Calculated properties

α-cristobalite SiO2(101) with 4.9 single silanols per nm², reaction Zn-O-H* + SiH(NMe2)3 → Zn-O-SiH(NMe2)2* + HNMe2 (next cycle's ligand exchange; following O-H* + ZnMe2 → O-ZnMe* + CH4 and then O-ZnMe* + H2O → O-Zn(OH)* + CH4; the grafted Zn is bonded to one O and one OH of the surface), 1.63 nm² cell by HSE06-D3(BJ)//r2SCAN+rVV10 with a ωB97M-V cluster correction (remark: not checked against measurements; includes a rearrangement of the surface; other bonds change too; the reference surface relaxed to a lower form) => adsorption energy before reaction (negative if bound) -1.00 eV